DFT results

Sm2Mn2Co15 (R-3m), (10-11) surface / r2SCAN meta-GGA / surface energy: 1.95 J/m²
AlGe3N5 (P21) / r2SCAN meta-GGA / calculated band gap: 2.92 eV
Cu3Sn2O5 (P4/nmm) / r2SCAN+rVV10 / largest atomic moment: 0.63 μB / magnetisation: 0.00 T / lead of parallel spins over the best other order: -43 meV per magnetic atom
BaSr₃Pt₅ (Pbcm) / r2SCAN meta-GGA / formation energy: -0.92 eV per atom
YMo₂N₅ (Pmmn) / r2SCAN meta-GGA / formation energy: -0.78 eV per atom
HfZnSi₂ (Pmma) / r2SCAN meta-GGA / density: 7.33 g/cm³ / energy above competing phases: 53 meV/atom / cohesive energy: 4.67 eV/atom / states at Fermi level: 0.23 per eV per atom
Li5AlTc8N16 (C2/m) / r2SCANh / volume: 9.3 Å³ per atom
Cs₂TlCoICl₅ (I4/mmm) / r2SCAN+rVV10 / formation energy: -1.47 eV per atom
Be₄As₂S (I4̄m2) / r2SCAN+rVV10 / volume: 14.5 Å³ per atom
Fe9F31 (R3) / r2SCAN+U / calculated least direct gap: 3.81 eV
Ti₂SiN₄ (Imma) / r2SCAN meta-GGA / formation energy: -1.45 eV per atom
Y₇B (Cmcm) / r2SCAN meta-GGA (remark: the magnetic order is undecided) / largest atomic moment: 0.41 μB / magnetisation: 0.21 T / size of the spin polarisation at Fermi level: 4 % / lead of parallel spins over the best other order: 0.0 meV per magnetic atom
LiCuTe (F4̄3m) / HSE06 hybrid DFT / calculated least direct gap: 2.24 eV / calculated band gap with spin-orbit coupling: 2.02 eV
NiScF7 (P21) / the RPA on formation and cohesion (on r2SCAN's orbitals) / formation energy by the RPA: -2.55 eV per atom / cohesive energy by the RPA: 4.03 eV per atom
(101̄4)-oriented Sc₃N surface (P3̄m1) / r2SCAN meta-GGA / surface energy: 1.26 J/m²
V₂RuAg (I4̄m2) / r2SCAN meta-GGA / largest atomic moment: 1.74 μB / magnetisation: 0.00 T / size of the spin polarisation at Fermi level: 0.00 %
Cu₃Zn₂O₅ (P1̄) / r2SCAN meta-GGA / largest atomic moment: 0.59 μB / magnetisation: 0.00 T / lead of parallel spins over the best other order: -42 meV per magnetic atom
MnOs2O6 (P-31m) / r2SCAN+U / calculated band gap: 0.34 eV
CaZrTa₂O₆ (Pmmm) / r2SCANh / magnetic moment: 0.00 μB per atom
(105)-oriented Mn₂Cu surface (I4/mmm) / r2SCAN meta-GGA / surface energy: 2.15 J/m²
(111)-oriented bismuth iridate pyrochlore surface / r2SCAN meta-GGA / surface energy: 1.16 J/m²
Li₂Cu₂O₃ (Immm) / r2SCAN meta-GGA / largest atomic moment: 0.57 μB / magnetisation: 0.00 T
calcium metatantalate (CaTa₂O₆) (Pmc2₁) / r2SCAN meta-GGA / bulk modulus: 133 GPa
BaAuP (P6₃/mmc) / r2SCAN+rVV10 / bulk modulus: 67 GPa